Computed values

At the OFR2 level, Ni on the Al site (Ni_Al) in D0c Pt₃Al (Ni doping level: 12.5%) shows a density of states within about 0.4 eV of the Fermi energy of 0.800 states/eV per atom.
At the GGA-PBEsol level, monoclinic Ge2 Hf2 Pt1 in C2/m shows a density of states within about 0.4 eV of the Fermi energy of 0.426 states/eV per atom.